First-principles data

Calculations on a (100) slab of Ba4AsBr5 [Immm, No. 71] (film 9.7 angstroms in thickness) with r²SCAN yield an EA of 1.79 eV.
With HSE03, we obtain for a Li substitutional on Mg in antiperovskite MgCo3C (substitution level 1/8) a DOS within ~0.4 eV of EF of 0.217 states/eV per atom, a spin polarisation of the electronic states near the Fermi level of -65.51 % and a highest spin moment of any atom of 1.963 Bohr magnetons.
With HSE06, we obtain for a S substitutional on Se in MnHgC4N4Se4 [P1, No. 1] (substitution level 1/8) (remark: doubtful: it relaxed to a cell whose proportions differ from the given one's by over 8%) a calculated largest energy gap near the Fermi level of 3.420 eV, a calculated HOMO-LUMO gap of 3.420 eV, a total magnetic moment per cell of 10 Bohr magnetons and a highest spin moment of any atom of 4.256 Bohr magnetons.
With HSE06, we obtain for MnPd4Ni4 [I4/mmm, No. 139] a magnetic moment of 0.95 Bohr magnetons per atom.
With r²SCAN, we obtain for a neutral Sn vacancy in SnMoSe4 [Cm] (36-atom cell, from the pure elements) (remark: doubtful: it includes the strain energy of another functional's geometry) a formation energy E_f of 1.22 eV.
With HSE06, we obtain for a (010) slab of Ga2Ge2O7 [P2_1/c, No. 14] (film 9.7 angstroms in thickness) a calculated lowest direct band-gap energy E_dir of 3.805 eV.
Calculations on W2MoVS8 [Imm2] with r²SCAN (remark: doubtful) yield a DOS within ~0.4 eV of EF of 0.253 states/eV per atom.
With r²SCAN+D3(BJ), we obtain for Nb5Ru [P4/mmm, No. 123] a cell volume per atom of 16.9 A^3/atom.